First-principles data

compound  space group  system  theory  remark  result
PtBa  No. 194  r2SCAN structure  HSE06 hybrid DFT  -  mean Fermi velocity 6.17 ×10⁵ m/s
gaseous ZnCl(NiPr2)  -  -  PBE0-D3(BJ)  -  Zn-Cl distance (centre to ligand) 2.080 Å; Zn-N distance (centre to ligand) 1.802 Å; intrinsic atomic orbital charge on the central Zn 1.33 e; Bader charge on the central Zn 1.07 e
wurtzite GaN with Li on 8.33% of the cation sites and P on 8.33% of the cation sites  -  stress-free, one quasi-random Ga40Li4P4N48 cell, single domain  r2SCAN+rVV10  functionals disagree widely  clamped-ion piezoelectric constant e33 -0.77 C/m²; internal-strain part of the piezoelectric constant e33 1.25 C/m²
bare TiN(100) slab  -  reaction pyridine → C5H4N* + H* (by C-H scission, on the surface's metal atoms), 1.16 nm² cell  r2SCAN+rVV10  its electronic state is in doubt  C-H distance at the transition state (a bond that the reaction breaks) 1.75 Å; lower bound on the transition state's imaginary frequency 502 cm-1; zero-point correction to the transition-state energy (relative to the separated reactants) -0.17 eV
second transition state in the aqueous cleavage of the Si-O bond of Si(CH3)(OH)2-OSiH3 (a cluster model of a low-k organosilicate) by water  -  3 further explicit waters, in pure water, associative path; at this point: Si-O breaks and H transfer  ωB97M-V/SMD//B3LYP-D4  -  Si-O Wiberg bond order (bond to the leaving group) 0.39; intrinsic atomic orbital charge on the central Si 1.77 e; intrinsic atomic orbital charge on the leaving O -0.93 e
gas-phase reaction MoOF4 + cyclo[NHSiH2NHSiH2] → MoO(NHSiH2NHSiH2F)F3  -  second reactant: a molecular model of a silazane ring of two Si; surface modeled: silicon nitride  ωB97X-D3(BJ)  the new group bends back onto the metal, which a surface may not allow; a structure keeps a stray imaginary mode  reaction entropy at 298 K and 1 bar -158.9 J/(mol K); zero-point contribution to the reaction enthalpy 8.3 kJ/mol
layered hexagonal (held flat) Al0.75Sc0.25N with Ga on 8.33% of the cation sites  -  clamped to the wurtzite phase's (0001) plane at +2% biaxial strain, one quasi-random Al32Sc12Ga4N48 cell  r2SCAN+rVV10  -  effective coordination number of Al 3.9; mean bond length of Al 1.899 Å; effective coordination number of Ga 3.7; mean bond length of Ga 1.920 Å; effective coordination number of Sc 4.6; mean bond length of Sc 2.068 Å
F-doped amorphous In-Ga-O (one F_O, In:Ga = 1:1)  -  at an O site originally bonded to Ga at 1.84 Å, In at 2.02 Å, In at 2.21 Å  HSE06 (relaxed in HSE06)  a learned potential made the glass; not checked against measurements; one site in one model  transition level below conduction band (+1/-1) -0.57 eV
diamond cubic Si  No. 227  substitutional Te next to substitutional B, charge 0, Cs but nearly C3v symmetry, atom: the defect's B, with 3 Si and 1 Te as neighbours  r2SCAN meta-GGA  a nearby empty level may soften the modes too much  on-site force constant (stiffest axis, with all other atoms held) 14.3 eV/Å²; on-site force constant (middle axis, with all other atoms held) 13.7 eV/Å²; on-site force constant (softest axis, with all other atoms held) 5.58 eV/Å²
Si$_{32}$P$_4$O$_{74}$ supercell representing PSG with Si/P = 8  -  reaction Si-O + HF → Si-F + H-O of one molecule with one Si-O bond, at one 1.62 Å bond picked for a low transition state, with the attacked Si bonded to 4 O, and the leaving O to 2 Si at an angle of 132° to the bond  transition-state theory on r2SCAN+rVV10  not checked against measurements; the glass is a bond-switching model; may be several orders of magnitude too high; no tunnelling or back reaction  log10 of the rate constant in s⁻¹ (once the molecule is beside the bond, 25 °C) -4.7; log10 of the rate per bond in s⁻¹ (in equilibrium with the gas at 1 bar, 25 °C) -4.7
reaction [Ti(OH)$_4$(H$_2$O)$_2$] + HCO$_3$⁻ + H⁺ ⇌ [Ti(HCO$_3$)(OH)$_3$(H$_2$O)$_2$] + H$_2$O in aqueous solution  -  ligand, in any protonation state: carbonate  r2SCAN-D4/SMD//B3LYP-D4 with 12 explicit outer waters  not checked against measurements, and ωB97M-V/SMD's mean absolute error on binding constants is 1.8 log units  log10 of the equilibrium constant at 25 °C 8.9
elementary step N$_2$H$_4$* + * → NH$_2$NH* + H* on Ir(111)  -  -  rev-vdW-DF2  -  N-H distance in the transition state (breaking bond) 1.47 Å; magnitude of the transition state's imaginary frequency (rigid slab) 1051 cm-1; net Bader charge on the adsorbate in the transition state 0.06 e; zero-point correction to the forward barrier -0.20 eV